GGA-PBEsol run on tetragonal Hf2CuGe (space group P4/mmm) finished: C13 = 122.0 GPa, C33 = 183.9 GPa, C44 = 79.76 GPa, Poisson's ratio (Hill) = 0.363, longitudinal wave speed cL in a polycrystal = 3.991 km s⁻¹, shear sound speed (polycrystalline) = 1.849 km s⁻¹
HSE06 run on tetragonal MoCu2 (space group I4/mmm) finished: C13 = 151.6 GPa, C33 = 208.4 GPa, C44 = 108.4 GPa, Poisson's ratio (Hill) = 0.341, longitudinal wave speed cL in a polycrystal = 5.319 km s⁻¹, shear sound speed (polycrystalline) = 2.612 km s⁻¹